Simulation summary

PBEsol+DMFT predicts that AsNbZr (space group I4/mmm) has a maximum PM-phase persistent d-shell moment of 0.073 Bohr magnetons, a maximum instantaneous local moment of a d shell of 1.686 Bohr magnetons and a mass enhancement m*/m of 1.044.

PBEsol+DMFT gives Ti2NbIn (space group Fm-3m) a maximum PM-phase persistent d-shell moment of 0.135 Bohr magnetons, a maximum instantaneous local moment of a d shell of 1.697 Bohr magnetons and a mass enhancement m*/m of 1.176.

PBEsol+DMFT predicts that HfV4Se10 (space group P-3m1) has a maximum PM-phase persistent d-shell moment of 0.816 Bohr magnetons, a maximum instantaneous local moment of a d shell of 1.969 Bohr magnetons and a mass enhancement m*/m of 1.742.

PBEsol+DMFT gives Sn2NiF6 (space group P-3) a maximum PM-phase persistent d-shell moment of 1.936 Bohr magnetons and a maximum instantaneous local moment of a d shell of 1.953 Bohr magnetons.